Computed values

C replacing Si complexed with Ga replacing Si in low quartz (SiO₂) (charge -1, atom: C with 4 O at 1.33 to 1.43 Å, part of the defect) was studied in r2SCAN ΔSCF (remark: such values missed their lab check), where its core-level C 1s binding-energy shift (relative to C on Si's site at charge 0) equals -1.56 eV, its initial-state part of the C 1s shift (relative to C on Si's site at charge 0) equals -1.50 eV and its final-state (screening) part of the C 1s shift (relative to C on Si's site at charge 0) equals -0.06 eV.